Formula	Symmetry	System	Theory	Density of states within about 0.4 eV of the Fermi level [states/eV per atom]
In4SbTe3	I4/mmm	substitutional selenium on the tellurium site (Se_Te) (site 2 of 2), 1 in 12	OFR2	0.352
Ca2Pd3AuSi4	P-4m2	-	r2SCAN	0.443
Nb2Mo3Si10	Fmmm	neutral silicon on the molybdenum site (Si_Mo) (site 1 of 2), 45-atom cell	r2SCAN+SOC	0.206
Ti2TaB6	P-31m	neutral Ta vacancy, 54-atom cell	rMS-RPBEl	0.166